Simulation summary

Calculations on CsBe4Bi3 [P4/mmm] with LDA yield a mean atomic volume of 23.3 Å^3/atom. Calculations on Cd6Hg2S7Se [P3m1, No. 156] with GGA-PBEsol yield a mean atomic volume of 25.4 Å^3/atom. Calculations on Al2TaHf3C2 [P-3m1, No. 164] with GGA-PBEsol yield a mean atomic volume of 15.7 Å^3/atom. With r2SCAN-L, we obtain for Ag3Pt [Pm-3m, No. 221] a mean atomic volume of 17.1 Å^3/atom.